Calculated properties

According to PBEsol, ZnNi2Co (No. 99) has a magnetization M of 0.56 μ_B/atom.
According to r2SCAN, MoCs2Br5I (No. 107) (-2.25% isotropic strain within the (001) plane) has a magnetization M of 0.22 μ_B/atom.
At the PBEsol level, ScNdSb (No. 139) shows a magnetization M of 1.61 μ_B/atom.
At the PBEsol level, RuMn4Ge (No. 65) (remark: doubtful) shows a magnetization M of 0.25 μ_B/atom.
At the r2SCAN level, MnSr2O3 (No. 15) (remark: not the ground state) shows a magnetization M of 0.83 μ_B/atom.
At the HSE06 level, Ni3AuC (Pm-3m) (on the lattice of Ni3AuO) shows a magnetization M of 0.21 μ_B/atom.
At the HSE06 level, Ni4SnSiO8 (F-43m) (spins parallel) shows a magnetization M of 0.57 μ_B/atom.
At the HSE06+D3(BJ) level, VBr2I (No. 40) (90-degree spiral spin configuration) shows a magnetization M of 0.00 μ_B/atom.
At the PBEsol level, AgCo7Ta4 (No. 166) (-1% strain applied along the [1-100] axis) shows a magnetization M of 0.05 μ_B/atom.
According to PBEsol, Al2Co2Ti (No. 160) (-3% strain applied along the [0001] axis) has a magnetization M of 0.20 μ_B/atom.
According to PBEsol+SOC, Sc6MnGeN (F-43m) has a magnetization M of 0.34 μ_B/atom.
According to HSE06, Cu4FeSi2S7 (C2) (remark: not the ground state) has a magnetization M of 0.29 μ_B/atom.
According to r2SCAN, BaFeS2O8 (P-3m1) (+1.5% uniaxial strain along [0001]) has a magnetization M of 0.33 μ_B/atom.
At the r²SCAN+rVV10 level, BiCrTe2 (No. 166) shows a magnetization M of 0.00 μ_B/atom.
According to PBEsol, VNi2AgS4 (No. 111) (+2% biaxial strain parallel to (001), zero out-of-plane strain) has a magnetization M of 0.20 μ_B/atom.
At the PBEsol level, Pd4Pt2Cu2Mn (No. 44) shows a magnetization M of 0.48 μ_B/atom.
According to HISS, Co5In2Ni (R3m) (-2% biaxial strain in the (10-10) plane) (remark: doubtful: the cells may be in different spin or electronic states, so their differences needn't come from the stated change) has a magnetization M of 1.31 μ_B/atom.
According to BEEF-vdW, MnZrGe (No. 139) (ε = +2.25% along [001], all other strain components zero) has a magnetization M of 0.70 μ_B/atom.
At the BEEF-vdW level, Pd2Co3 (No. 123) shows a magnetization M of 1.24 μ_B/atom.
According to revTPSS, ZrVS2Se2 (No. 164) (at 2 gigapascals) has a magnetization M of 0.17 μ_B/atom.
At the rMS-RPBEl level, MnCo (No. 123) shows a magnetization M of 0.01 μ_B/atom.
According to LDA, BiMnO4 (No. 141) (90-degree spiral spin configuration) has a magnetization M of 0.00 μ_B/atom.
At the PBEsol level, PtPdFe2Te8 (No. 12) (-1% isotropic strain within the (001) plane) shows a magnetization M of 0.15 μ_B/atom.
According to PBEsol, GdBi2O4Cl (P4/mmm) (-1% biaxial strain in the (001) plane) has a magnetization M of 0.88 μ_B/atom.